When a Σ5(310) Mo grain boundary with C at interstitial sites 1 and 2 (2-fold supercell) is calculated with PET-MAD (a learned potential), the segregation energy normalized by the number of defects is -1.77 eV, the grain boundary energy is -0.16 J/m2 and the excess volume per unit area is 0.564 Å.
We ran r2SCAN (VASP, relaxed) on Ga_Si at the a-Ti0.50(Si,Ge)0.50/Si0.5Ge0.5 interface (wide sample 6, layer 2, site 3, nearest neighbors: 2 Ge, 2 Si) and found that its impurity segregation energy from the bulk is -0.28 eV, its ΔΦ_Bn is 0.186 eV and its volume increase due to the dopant is 0.0848 Å³.
We ran HSE06 on B hopping along Si¹⁺-Si¹⁺-O at a Si(110)/SiO2 interface, model C (entry 42: Si-Si 2.33 Å, Si-O-Si 140°) with charge +1 and found that its total-energy change for the migration step is -0.700 eV.
When the Si0.5Ge0.5/amorphous Ti0.50(Si,Ge)0.50 interface (sample 3) with Al in place of Si at site 1 of layer 3 (neighboring atoms: 2 Ge and 2 Si) is calculated with r²SCAN, the volume increase due to the dopant is -4.49 Å³, the energy retained once the dopant has been removed is 0.0020 eV and the absolute residual volume change after dopant removal is 0.56 Å³.
We ran HSE06 on the Si(001)/SiO2 interface (model A, ε = +0.7%) with Si hopping via O-Si⁴⁺-O around site 8 (θ(Si-O-Si) = 134°, 125°) and found that its ΔE_f referenced to the same atom in the Si crystal is 4.29 eV, its total-energy change for the migration step is -0.830 eV and its migration barrier is 0.63 eV.
When the Se-on-Ge defect in atomic layer 5 (site 3, next to 1 Ge and 3 Si atoms) of the Si0.5Ge0.5/amorphous Ti0.50(Si,Ge)0.50 junction, sample 4 is calculated with a tunnelling model on HSE06 + spin-orbit coupling, the log10(contact resistivity in ohm-cm²) is -9.36.
When oxygen on a monolayer of Ir on Ir on Rh(111) at -3.7% strain is calculated with the mean of r2SCAN and BEEF-vdW, the O chemisorption energy at 1/4 ML is -1.39 eV, the adsorption energy of oxygen on increasing the coverage from 1/4 to 1/2 ML is -1.04 eV, the ΔΦ at 1/4 ML is 0.46 eV, the vertical vibrational frequency of oxygen at a coverage of 1/4 monolayer is 530 cm^-1 and the swap energy of the two topmost layers of the oxygen-covered surface is 0.00 eV/atom.
We ran r2SCAN (VASP, on a learned potential's structure, cutoff ev: 450, mesh ang: 32, semicore: True) on the C-doped Ru (10-14) GB (model 2, interstitial site 1) and found that its segregation energy normalized by the number of defects is -1.71 eV.
When P in a void on the film side of the a-Ti0.33(Si,Ge)0.67/Si0.5Ge0.5 interface (sample 4, site 2, coordinated by 1 Ti, 3 Ge and 3 Si) is calculated with HSE06 + spin-orbit coupling, the impurity segregation energy from the bulk is -0.84 eV and the ΔΦ_Bn is 0.064 eV.
When B substituting for Si in the film (site 1, 2 Ti and 4 Si neighbors) of the amorphous Ti0.50Si0.50/Si contact (wide sample 4) is calculated with r2SCAN (VASP, relaxed, cells: 2), the impurity segregation energy from the bulk is -1.13 eV, the ΔΦ_Bn is 0.025 eV and the volume increase due to the dopant is -10.6 Å³.
When oxygen on Mo_ML/Ag(111) is calculated with r2SCAN (VASP, four layers), the O chemisorption energy at 1/4 ML is -4.83 eV and the ΔΦ at 1/4 ML is -0.57 eV.
When oxygen on Ru_ML/Au(111) is calculated with r2SCAN (VASP, four layers), the O chemisorption energy at 1/4 ML is -4.21 eV and the adsorption energy of oxygen on increasing the coverage from 1/4 to 1/2 ML is -3.43 eV.
When the insertion of Ga(CH3) into H3C-GeH3 is calculated with CCSD(T) at the basis limit, the E(TS) − E(separated reactants) for insertion is 144.12 kJ mol⁻¹ and the reaction energy ΔE is -93.87 kJ mol⁻¹.
When a Σ5(310) grain boundary in Mo with a vacancy at the tight site is calculated with r2SCAN (our DFT code, on a learned potential's structure, coarse mesh), the segregation energy normalized by the number of defects is -3.09 eV and the grain boundary energy is 1.86 J/m2.
When Po diffusing via O-Si⁴⁺-O in a-SiO2 (model C, site 38, Si-O-Si bond angles of 127° and 138°) is calculated with HSE06, the total-energy change for the migration step is -2.84 eV.
We ran HSE06 (VASP, on a learned potential's structure) on Se hopping along Si⁴⁺-N(for O)-Si⁴⁺ in amorphous SiO2, model A (across 1: Si-O-Si 119°) at -2.1% strain and found that its migration barrier is 0.3 eV.
When F hopping along O-Si⁴⁺-O in amorphous SiO2, model E (around 33: Si-O-Si 121° and 164°) with charge -1 is calculated with HSE06, the migration barrier is 2.36 eV.
We ran HSE06 (our DFT code, on a learned potential's structure, coarse mesh) on a Σ9(221) grain boundary in Cu with C at interstitial sites 1 and 3, O at the loose substitutional site and S at the tight substitutional site and found that its segregation energy normalized by the number of defects is -0.63 eV and its grain boundary energy is -1.28 J/m2.
When Sb for Si in the film (site 8, with 7 Ti and 1 Si as neighbours) at a contact of amorphous Ti0.50Si0.50 on Si, sample 1 is calculated with HSE06 + spin-orbit coupling, the impurity segregation energy from the bulk is -0.12 eV and the ΔΦ_Bn is -0.022 eV.
When the Si/amorphous Ti0.50Si0.50 interface (sample 7) with P in place of Si at site 3 of layer 1 (neighboring atoms: 4 Ti and 2 Si) is calculated with HSE06 + spin-orbit coupling, the impurity segregation energy from the bulk is -1.42 eV and the ΔΦ_Bn is -0.06 eV.
We ran r²SCAN on C for Si in plane 1 (site 1, with 1 Ti, 1 Ge and 3 Si as neighbours) at a contact of amorphous Ti0.50(Si,Ge)0.50 on Si0.5Ge0.5, sample 17 and found that its volume increase due to the dopant is -16.4 Å³, its energy retained once the dopant has been removed is 0.00046 eV and its absolute residual volume change after dopant removal is 0.35 Å³.
When O on the Ru(0001) surface under +2% strain following a 300 L O2 exposure at 600 K is calculated with kinetic Monte Carlo on r2SCAN (VASP), the atomic oxygen coverage Θ is 0.76 ML.
When Sn substituting for Si in the film (site 10, 5 Ti and 3 Si neighbors) of the amorphous Ti0.50Si0.50/Si contact (wide sample 6) is calculated with r²SCAN, the volume increase due to the dopant is 4.94 Å³, the energy retained once the dopant has been removed is 0.0014 eV and the absolute residual volume change after dopant removal is 0.046 Å³.
When the Si/amorphous Ti0.50Si0.50 interface (sample 11) with Ga in place of Si at site 1 of layer 1 (neighboring atoms: 3 Ti and 3 Si) is calculated with HSE06 + spin-orbit coupling, the impurity segregation energy from the bulk is -1.22 eV and the ΔΦ_Bn is 0.025 eV.
We ran HSE06 (VASP, on relaxed structures) on C diffusing via O-Si⁴⁺-O in a-SiO2 (model C, site 79, Si-O-Si bond angles of 138° and 132°) and found that its migration barrier is 2.32 eV.
When a (11-23) grain boundary in Ru with C in hole 1 and S in hole 2 and its roomy atom taken out is calculated with r2SCAN (CP2K, on a learned potential's structure), the area-specific resistance (ASR) is 0.695 fΩ m².
We ran LDA (VASP, on a learned potential's structure, mesh ang: 32) on the Σ7(123) GB of Ir co-doped with P (interstitial position 2) and C (interstitial position 3) and found that its segregation energy normalized by the number of defects is -1.03 eV.
We ran r²SCAN on the S-doped Cu Σ9(221) grain boundary (interstitial site 3) and found that its excess volume per unit area is 1.01 Å and its area-specific resistance (ASR) is 0.778 fΩ m².
We ran r2SCAN (our DFT code, on a learned potential's structure, grain ang: 16, mesh ang: 40, relaxed ang: 11) on a Σ5(310) grain boundary in Ir with substitutional Cl at the loose site and found that its segregation energy normalized by the number of defects is -2.68 eV.
We ran r2SCAN (our DFT code, on VASP's structure) on the boron dopant replacing germanium at site 2 of atomic plane 2 (coordinated by 4 Ge) at the interface between germanium and amorphous Ti0.50Ge0.50, sample 1 and found that its impurity segregation energy from the bulk is 0.21 eV and its ΔΦ_Bn is 0.212 eV.
We ran HSE06 (VASP, on relaxed structures, hybrid on mesh: True, spin orbit: False) on As migration along O–Si⁴⁺–O at the Si(111)/SiO2 interface (model A, site 14, Si–O–Si angles 139° and 118°) and found that its ΔE_f referenced to the same atom in the Si crystal is 6.06 eV.
We ran a tunnelling model on HSE06 + spin-orbit coupling on B in a void of the film (site 2, with 1 Ti as neighbours) at a contact of amorphous Ti0.33(Si,Ge)0.67 on Si0.5Ge0.5, sample 4 and found that its log10(contact resistivity in ohm-cm²) is -8.71.